First-principles data

* Sc3InSe6 (space group R3): GGA-PBEsol ΔEf -1.35 eV atom⁻¹
* Ni3GaTe2, sheet: rVV10 ΔEf -0.17 eV atom⁻¹
* Sn2CdGeSeSTe2 (space group Pm), SL with (m, n) = (1, 1): r²SCAN+rVV10 ΔEf -0.29 eV atom⁻¹
* MoPt2Co (space group Cmcm): r²SCAN (remark: doubtful: it includes the strain energy of another functional's geometry) ΔEf -0.17 eV atom⁻¹
* ScNi4Au (space group F-43m): WC (remark: doubtful: it includes the strain energy of another functional's geometry) ΔEf -0.40 eV atom⁻¹
* Ir3SiGe (space group P2/c), 2 + 2 superlattice: PET-OMat-S (machine-learned potential) ΔEf -0.38 eV atom⁻¹
* LaYFe2C4 (space group P1), SL with (m, n) = (2, 2): r²SCAN (remark: doubtful) ΔEf -0.27 eV atom⁻¹
* LaNiGe2 (space group Cmcm): r²SCAN ΔEf -0.81 eV atom⁻¹